Computed values

- methylated amorphous SiO$_{2}$ with 2.8 Si-CH$_{3}$/nm² and 1.4 OH/nm² (model of SiOCH), reaction O-H* + Ru(chd)(CO)3 → O-Ru(CO)3(chd·H)* (Ru(chd)(CO)3 = tricarbonyl(1,3-cyclohexadiene)ruthenium) at a full inhibitor layer of bis(dimethylamino)dimethylsilane (bound by SiMe2(NMe2)2 + H* → SiC4H12N* + C2H7N; 0.7 per nm²), surface cell area 1.45 nm²: rev-vdW-DF2//r²SCAN+rVV10 (remark: not checked against measurements; from a constrained structure, not a true saddle; one patch of a glass that a learned potential made; the slab may have a lower form) E$_{TS}$ − E(separated reactants) 2.78 eV, E$_{TS}$ − E$_{IS}$, with the adsorbed state as initial state (IS) 3.34 eV, ΔE$_{TS}$ = E$_{TS}$(with inhibitor) − E$_{TS}$(without inhibitor), best site on each surface 2.12 eV
- OH-terminated amorphous Al$_{2}$O$_{3}$ (7.2 OH nm⁻²), reaction O-H* + MoO2Cl2 → O-MoO2Cl* + HCl at a full inhibitor layer of chlorotrimethylsilane (bound by SiMe3Cl + H* → SiC3H9* + HCl; 2.7 per nm²), surface cell area 1.11 nm²: optB88-vdW//r²SCAN+rVV10 (remark: not checked against measurements; one patch of a glass that a learned potential made; the slab has a lower form) E$_{TS}$ − E(separated reactants) 0.14 eV, E$_{TS}$ − E$_{IS}$, with the adsorbed state as initial state (IS) 0.85 eV, reaction energy from the separated reactants to the adsorbed products -0.43 eV, reaction energy from the separated reactants to the separated products -0.21 eV
- pristine Ru(0001), reaction AlMe3 → AlMe2* + Me* (AlMe3 = trimethylaluminium) at a full inhibitor layer of aniline (bound by aniline → C6H6N* + ½ H2; 1.9 per nm²), less one molecule per cell,, surface cell area 1.57 nm²: r²SCAN+rVV10 (remark: not checked against measurements; other bonds change too) E$_{TS}$ − E(separated reactants) -2.63 eV, reaction energy from the separated reactants to the adsorbed products -2.90 eV
- a-Si$_{3}$N$_{4}$ with 4.3 NH$_{2}$/nm² and 4.3 NH/nm², reaction [C2H3O2]* + Ru(acac)3 → acac* + [C2H3O2]Ru(acac)2 (Ru(acac)3 = tris(acetylacetonato)ruthenium) at a full inhibitor layer of acetic acid (bound by AcOH + NH2* → C2H3O2* + NH3; 4.3 per nm²), surface cell area 1.16 nm²: optB88-vdW//r²SCAN+rVV10 (remark: not checked against measurements; from a constrained structure, not a true saddle; its edge-sharing tetrahedra may be unusually reactive; one patch of a glass that a learned potential made; the slab has a lower form) E$_{TS}$ − E(separated reactants) 2.86 eV